Simulation summary

formula  system  theory  result
SiOC(CH₃)(CHC(CH₃)(O)) on the (10-11) surface of ruthenium  -  rev-vdW-DF2  net Bader charge on the adsorbate -0.28 e; work function change on adsorption (one adsorbate per 0.93 nm²) -0.63 eV; highest harmonic wavenumber of the adsorbate 3047 cm-1
tBuCOOH adsorbed on Mo(110), with half a layer of O in threefold hollows (2×1)  molecular adsorbate, areal density 0.89 nm⁻²  r²SCAN+rVV10  net Bader charge on the adsorbate 0.02 e; work function change on adsorption -0.97 eV
HNMe2 adsorbed on α-cristobalite SiO2(101) with 4.9 Si-CH3 per nm²  molecular adsorbate, areal density 0.61 nm⁻²  r²SCAN+rVV10  net Bader charge on the adsorbate 0.01 e; vacuum level shift on adsorption 0.03 eV
BBB/Ir(111) adsorption system  -  rev-vdW-DF2  net Bader charge on the adsorbate 0.48 e; work function change on adsorption (one adsorbate per 1.03 nm²) -0.11 eV; highest harmonic wavenumber of the adsorbate 924 cm-1
SiH₃ on clean NiAl(110)  molecular adsorbate, areal density 1.08 nm⁻²  r²SCAN+rVV10  net Bader charge on the adsorbate -0.12 e; work function change on adsorption -0.13 eV; magnitude of the adsorbate's Hirshfeld spin moment 0.00 μB